Computed values

amorphous SiO2 with 1.4 free OH per nm², etch step (*O)3Si(OH) + HF(g) → (*O)2SiF(OH) + *OH (HF breaking the Si-O back bond, with a neighbouring group of the surface as the proton's relay), at the Si that starts bonded to O at 1.62, O at 1.64, O at 1.64 and O at 1.66 Å, whose 1.64 Å bond breaks, 1.45 nm² cell
functional: transition-state theory on HSE06-D3(BJ)//r2SCAN+rVV10
remark: r2SCAN+rVV10 missed its lab check on barriers; one patch of a glass that a learned potential made; one site of one small amorphous model; other bonds change too; the surface is metastable, as it has a lower form
log base 10 of the per-second reaction rate constant of the adsorbed species at 25 °C: -14.5
log base 10 of the per-second reaction rate constant of the adsorbed species at 250 °C: -2.9
log base 10 of the per-second reaction rate constant of the adsorbed species at 600 °C: 3.1

cubic diamond (C), nearest-neighbor Be_C–V_C pair, charge -2, spin 1, about C3v symmetry, nucleus: C with 3 C at 1.51 to 1.53 Å and 1 Be at 1.73 Å, 2.96 Å from the atom with the most spin, mean of 3 alike
functional: HSE06
principal ¹³C hyperfine coupling constant of smallest magnitude: 13.0 MHz
principal ¹³C hyperfine coupling constant of intermediate magnitude: 13.5 MHz
¹³C hyperfine tensor eigenvalue with the largest absolute value: 22.9 MHz
core spin-polarisation contribution to the ¹³C Fermi contact term: -3.43 MHz

pristine MgO(100) surface, reaction Mg(OiPr)* + iPrOH(g) → Mg(OiPr)2* + H* (on O) at a top Mg atom (originally bonded to 5 O), 1.41 nm² slab cell
functional: RPBE//r2SCAN+rVV10
remark: not checked against measurements; a state may be metastable
reaction energy for uptake of the ligand: -0.58 eV

oxygen-vacancy–nitrogen complex near the interface of an amorphous HfO2 film on amorphous In2O3, d_int = 6.5 Å (in a-In2O3, from interface #1)
functional: HISS
remark: one site in one model; one charge is only metastable; the glass itself may hold the carrier; the defect moves or rebonds away from this site; includes a wider rearrangement of the stack; an unsure charge correction; its depth differs with its charge; the same calculation in HSE06 missed its lab check
defect level (+5/+4) above EV of a-In2O3: 3.06 eV

ordered GeSe0.25S0.75 (No. 2), Au_Ge, ordered alloy, Wyckoff position 2i with 2 S and 1 Se neighbors at an average distance of 2.48 Å
functional: r2SCAN+rVV10 with HSE06 band edges
remark: spin-orbit coupling matters here, and is left out; less sure for a partly filled d or f shell; may be too deep; this method missed its lab check
(3-/1-) charge transition level above the VBM: 1.12 eV
(3-/1-) charge transition level below the CBM: 0.50 eV

reactant-side complex in the gas-phase protolytic ligand exchange RuF5 + (CH3)3CNH2 → Ru((CH3)3CNH)F4 + HF, spin quartet
functional: ωB97X-D3(BJ)
molar entropy at 298 K and 1 bar referenced to the isolated reactants: -185.8 J/(mol K)
sum of Hirshfeld charges on the atoms of the first reactant: -0.33 e
total spin population on the atoms of the first reactant: 3.00

C on As's site near the interface of Al2O3 on As-terminated In0.5Ga0.5As(001), 3.8 Å into the In0.5Ga0.5As from interface 1, the upper As-terminated (001) face of In0.5Ga0.5As against Al2O3
functional: TASK
remark: one site in one model; shallow levels aren't counted
thermodynamically stable charge state for all Fermi levels in the In0.5Ga0.5As gap: -1 e

amorphous Al2O3/amorphous InGaZnO4 heterostructure, added N atom (bonded to 1 Ga at 1.87 Å, 1 Al at 1.98 Å and 2 In at 2.09 to 2.20 Å; 0.6 Å into the amorphous InGaZnO4 from the interface) at an O vacancy with 2 N in place of 2 O beside it (charge +2; 0.8 Å into the amorphous InGaZnO4 from the interface) in a stack
functional: r2SCAN ΔSCF on HSE06 geometries
remark: atoms' shifts narrowly missed their lab check; one small model of the interface; includes a wider rearrangement of the stack
N 1s core-electron binding energy (CEBE) relative to Ev of amorphous InGaZnO4, after one-point calibration to experiment: 394.41 eV